Computed values

| Formula | System | Functional | Remark | HOMO energy relative to the polar Pca2_1 phase, anion-aligned [eV] | Conduction band edge relative to that of the polar Pca21 phase, with levels aligned at the anions [eV] |
|---|---|---|---|---|---|
| antipolar orthorhombic Pbca ZrO2 with cation fractions of 3.12% yttrium and 3.12% vanadium | relaxed lattice parameters and positions (zero stress), one Zr30YVO64 SQS, no configurational averaging | HSE06 on r2SCAN+rVV10 geometries | not checked against measurements | -0.14 | -0.20 |
| t-phase ZrO2 (space group P42/nmc) with 6.25 cation% Y and 6.25 cation% V | relaxed lattice parameters and positions (zero stress), one Zr28Y2V2O64 SQS, no configurational averaging | HSE06 on r2SCAN+rVV10 geometries | not checked against measurements | -0.09 | 0.49 |